## bare ruthenium (0001) substrate, band of the antisymmetric Mo-F stretch of F bonded to Mo and Ru (one mode per cell) at the reacting site after the step MoF6 → MoF5* + F*, 1.0 nm² surface cell
DFT-PBEsol results
remark: the product may have lower forms
average length of the stretching bonds: 1.985 Å

## the reaction Mo(PhEt)2* → Mo(cyclo[C(CHCH3)CHCHCHCHCH])(PhEt)* + H* on Mo(110) precovered with 4.6 CN per nm², 1.75 nm² cell, PhEt: ethylbenzene
r2SCAN+rVV10//rev-vdW-DF2 results
remark: the same calculation in rev-vdW-DF2 missed its lab check on clean surfaces' barriers
activation barrier relative to the adsorbed reactant: 0.48 eV
reverse activation energy relative to the separately adsorbed products: 1.11 eV

## hydroxylated α-cristobalite SiO2(101) (single silanols, 4.9 OH/nm²), O atom (in C6H19BHfN3O2; bonded to B and Hf; accepting an H bond from O) of the adsorbed product of the step B-O-H* + Hf(NMe2)4 → B-O-Hf(NMe2)3* + HNMe2 (earlier: BCl3 binds at O-H and loses Cl as HCl, then H2O replaces the grafted group's Cl with OH, releasing HCl (twice)), coverage 0.61 × 10¹⁴ cm⁻²
PBEsol ΔSCF on r2SCAN+rVV10 geometries results
remark: its lab check passed, but had no case like this; the product may have lower forms
O 1s binding energy (referenced to the vacuum level of the adsorbate-free surface, calibrated to one measured line): 536.88 eV
O 1s CLS relative to the substrate component: -1.06 eV

## a-Al2O3 slab with 7.2 surface OH per nm², reaction Hf(NEtMe)4 → Hf(NEtMe)3* + NEtMe* (Hf(NEtMe)4 = tetrakis(ethylmethylamido)hafnium), surface cell area 2.22 nm²
optB88-vdW//r2SCAN+rVV10 results
remark: r2SCAN+rVV10 missed its lab check on barriers; one patch of a glass that a learned potential made; the slab has a lower form
ETS − E(separated reactants): -0.94 eV